Calculated properties

product complex of the gas-phase silylation Ni(Me-amd)2 + SiH4 → Ni(Me-amd)(SiH3) + HMe-amd, singlet; HMe-amd: N,N'-dimethylacetamidine, Me-amd: N,N'-dimethylacetamidinate
functional: ωB97X-D3(BJ)
r_H–N (bond formed during the reaction): 1.01 Å
H-N MBO (bond formed on reaction): 0.94

RC for the gas-phase protolysis Sc(N(CH₃)₂)3 + CH₃OH → Sc(N(CH₃)₂)2(CH₃O) + HN(CH₃)₂, spin multiplicity 1
functional: ωB97X-D3(BJ)
r_H–N (bond formed during the reaction): 2.72 Å
H-N MBO (bond formed on reaction): 0.00

vapor-phase addition of N₂H₄ to the molybdenum complex Mo((CH₃)₃CN)2(N(CH₃)₂)2 to form Mo((CH₃)₃CNH)((CH₃)₃CN)(N(CH₃)₂)2(NH₂NH)
functional: ωB97X-D3(BJ)
H–N distance in the product (broken bond): 4.06 Å
MBO of the broken H–N bond in the product: 0.00
distance between the newly bonded Mo and N atoms in the product: 2.03 Å
Mayer bond order (MBO) of the newly formed Mo–N bond in the product: 1.04
distance between the newly bonded H and N atoms in the product: 1.01 Å
Mayer bond order (MBO) of the newly formed H–N bond in the product: 0.93